With DFT-PBEsol, we obtain for monoclinic Sc₂TaNbO₈ [Cm, monoclinic] (remark: doubtful) a harmonic mean of the directional hole effective masses of 6.994 m_0. With HSE06+D3(BJ), we obtain for rhombohedral Bi₃S₄ [R3̄m, rhombohedral] a DOS within ~0.4 eV of E_F of 0.281 states/eV per atom.